With r²SCAN+U shifted to the HSE06 gap, we obtain for orthorhombic RbK2MoO4 [Fmm2] a computed onset above band gap of 0.57 eV, an onset of direct absorption at 10 per μm of 5.18 eV, a direct absorption at 589 nm of 0.00 per μm and an efficiency of an ideal solar cell 0.5 μm thick by direct absorption of 10.6 %.